Simulation summary

acetic acid adsorbed on bare α-quartz SiO2(0001), closed by siloxane bridges, not dissociated, surface concentration 0.70E14 cm-2 by HSE06-D3//r2SCAN+rVV10 (remark: not checked against measurements) → adsorption energy E_ads (negative = exothermic) -0.35 eV